Formula & System & Method & Remark & out-of-plane IR intensity per cell [km/mol] \\
\hline
Q³ α-cristobalite SiO2(101) surface (4.9 SiOH nm⁻²) & band of the bend of OH bonded to Si (mixed with the motion of the slab's own bonds; Si-O stretch of OH bonded to Si; 2 modes per cell) at the reacting site before the step O-HfCl3* + H2O2 → O-HfCl2(OOH)* + HCl (earlier: HfCl4 binds at O-H and loses Cl as HCl), cell covering 1.6 square nanometres & rev-vdW-DF2 & not checked against measurements; less sure, as it couples to atoms that were held & 130 \\